DFT results

PtOF2 (Pca2_1, orthorhombic), two-dimensional crystal, 2-layer-thick film by HSE06+D3 → mean NN distance 1.930 Å, separation of the outermost nuclei along the surface normal 13.36 Å, avg. interlayer spacing 7.640 Å
ordered Rb0.5K0.5AgTe (P-3m1, trigonal), (11-20) facet, 7.1 Å thick by hybrid DFT (HSE06) → mean NN distance 2.939 Å, distance between the top and bottom atomic planes of the slab 5.171 Å, minimum distance between any two atoms 2.645 Å
HfGeO4 (P4/nbm, tetragonal), (100) facet, 10.2 Å thick by hybrid DFT (HSE06) → mean NN distance 1.836 Å, distance between the top and bottom atomic planes of the slab 9.533 Å, minimum distance between any two atoms 1.773 Å
Cu2GeTe3, thin (010)-oriented layer, ca. 13 Å thick, outermost tellurium exchanged for sulfur by DFT (PBEsol) → mean NN distance 2.392 Å, separation of the outermost nuclei along the surface normal 9.639 Å, nearest-neighbour distance from a substitution site to the rest of the slab 2.238 Å